First-principles data

crystal	functional	remark	adsorption energy from the free atom, once it has entered or rearranged the surface [eV]
Ru/Pt(2 ML)/Ru(0001) with the overlayer pseudomorphic, single adatom	r²SCAN+rVV10	this method missed its lab check on metal adatoms; probably depends on the cell's size; the added element's arrangement is assumed; one such structure, met by chance	-5.267